Calculated properties

Formula, System, Functional, Remark, Result
amorphous InGaZnO₄ quenched at 3 K/ps, "Zn atom (bonded to 4 O; 3.70 Å from the defect) at an O vacancy (charge +2; the missing O was bonded to 1 In, 1 Ga and 2 Zn; nearest metals Zn at 2.2 Å, In at 2.5 Å, Ga at 2.7 Å, Zn at 3.0 Å and In at 3.5 Å)", LAK on r²SCAN geometries, such values missed their lab check; a learned potential made the glass; includes a lasting rearrangement of the glass, ⁶⁷Zn quadrupole coupling constant (C_Q) 28.0 MHz
amorphous indium zinc oxide with an atomic In:Zn ratio of 1:3, "Zn atom (bonded to 4 O; 3.68 Å from the defect) at an O vacancy (charge +2; the missing O was bonded to 1 In and 3 Zn; nearest metals Zn at 2.0 Å, Zn at 2.3 Å, In at 2.6 Å, Zn at 2.7 Å and Zn at 3.3 Å)", LAK on r²SCAN geometries, such values missed their lab check; a learned potential made the glass, ⁶⁷Zn quadrupole coupling constant (C_Q) 31.0 MHz
amorphous In-Ga-Zn-O (In:Ga:Zn = 3:1:2), "Zn atom (bonded to 4 O; 3.05 Å from the defect) at an O vacancy holding one H (charge -1; as H on metal; the missing O was bonded to 2 In and 2 Zn; nearest metals In at 1.3 Å, In at 1.7 Å, In at 2.8 Å, Zn at 3.8 Å and Ga at 3.8 Å)", LAK on r²SCAN geometries, "such values missed their lab check; a learned potential made the glass; metals trap two of the electrons, and in HSE06 such forms are almost never as stable as charge +1", ⁶⁷Zn quadrupole coupling constant (C_Q) 16.2 MHz
amorphous In-Ga-Zn oxide (In:Ga:Zn = 2:1:1), "Zn atom (bonded to 3 O; 3.19 Å from the defect) at interstitial H (charge +1; as a hydroxyl; nearest metals In at 2.5 Å, Ga at 2.7 Å, In at 2.7 Å, In at 2.8 Å and In at 3.1 Å)", LAK on r²SCAN geometries, such values missed their lab check; a learned potential made the glass, ⁶⁷Zn quadrupole coupling constant (C_Q) 57.0 MHz
amorphous In-Ga-Zn-O (In:Ga:Zn = 1:1:2), "Zn atom (bonded to 4 O; to 5 O without the defect; 2.33 Å from the defect) at an O vacancy holding one H (charge -1; as H on metal; the missing O was bonded to 1 In, 1 Ga and 2 Zn; nearest metals Zn at 2.0 Å, Ga at 2.0 Å, In at 2.1 Å, Zn at 2.3 Å and Zn at 3.4 Å)", r2SCAN, "such values missed their lab check; a learned potential made the glass; it may ionize in a larger cell; metals trap two of the electrons, and in HSE06 such forms are almost never as stable as charge +1", ⁶⁷Zn quadrupole coupling constant (C_Q) 23.2 MHz; electric-field-gradient (EFG) asymmetry η 0.52
amorphous In-Ga-Zn-O (In:Ga:Zn = 4:2:3), "Zn atom (bonded to 4 O; to 5 O without the defect; 2.34 Å from the defect) at an O vacancy (charge +2; the missing O was bonded to 1 In, 1 Ga and 2 Zn; nearest metals Zn at 2.3 Å, Zn at 2.3 Å, Ga at 2.9 Å, Ga at 3.2 Å and In at 3.7 Å)", r2SCAN, such values missed their lab check; a learned potential made the glass; includes a lasting rearrangement of the glass, ⁶⁷Zn quadrupole coupling constant (C_Q) 33.5 MHz; electric-field-gradient (EFG) asymmetry η 0.47
amorphous In-Zn oxide (In:Zn = 1:5), "Zn atom (bonded to 4 O at 1.86 to 2.03 Å), defect-free, quenched sample 2", LAK on r²SCAN geometries, "such values missed their lab check; a learned potential made the glass; the sign means little, as η is near 1", ⁶⁷Zn quadrupole coupling constant (C_Q) -19.1 MHz
amorphous In-Ga-Zn oxide (In:Ga:Zn = 2:1:2), "Zn atom (bonded to 5 O; 3.90 Å from the defect) at an O vacancy (charge 0; the missing O was bonded to 1 In, 1 Ga and 1 Zn; nearest metals Ga at 1.6 Å, Zn at 1.6 Å, In at 2.0 Å, In at 3.5 Å and Ga at 3.6 Å)", HSE06 on r²SCAN geometries, "such values missed their lab check; a learned potential made the glass; the sign means little, as η is near 1", ⁶⁷Zn quadrupole coupling constant (C_Q) 5.6 MHz
amorphous In-Ga-Zn-O (In:Ga:Zn = 5:1:6), "Zn atom (bonded to 4 O at 1.92 to 2.03 Å), defect-free, melt-quenched sample 2", LAK on r²SCAN geometries, such values missed their lab check; a learned potential made the glass, ⁶⁷Zn quadrupole coupling constant (C_Q) 27.5 MHz
amorphous In-Ga-Zn-O (In:Ga:Zn = 1:3:6), "Zn atom (bonded to 5 O; 3.97 Å from the defect) at an O vacancy holding two H (charge +2; as one H on metal and a hydroxyl; the missing O was bonded to 1 Ga and 3 Zn; nearest metals Ga at 1.7 Å, Zn at 2.0 Å, Zn at 2.1 Å, Zn at 2.4 Å and Ga at 3.3 Å)", r2SCAN, such values missed their lab check; a learned potential made the glass; includes a lasting rearrangement of the glass, ⁶⁷Zn quadrupole coupling constant (C_Q) 28.5 MHz; electric-field-gradient (EFG) asymmetry η 0.37
amorphous In-Ga-Zn-O (In:Ga:Zn = 1:1:4), "Zn atom (bonded to 4 O; 2.84 Å from the defect) at an O vacancy (charge 0; the missing O was bonded to 1 Ga and 3 Zn; nearest metals Zn at 1.5 Å, Ga at 1.6 Å, Zn at 2.2 Å, Zn at 2.6 Å and Zn at 2.8 Å)", HSE06 on r²SCAN geometries, such values missed their lab check; a learned potential made the glass; includes a lasting rearrangement of the glass, ⁶⁷Zn quadrupole coupling constant (C_Q) 53.4 MHz